Computed values

ordered Mg0.75Zn0.25Se0.75Te0.25 (#8) by PBEsol+D3 → energy of mixing from Zn4Se3Te and Mg4Se3Te in the Cm structure 9.794 meV/atom